Computed values

Ba3Fe3N5 (P-1), (11-1) surface
functional: r2SCAN
surface formation energy: 0.7 J m-2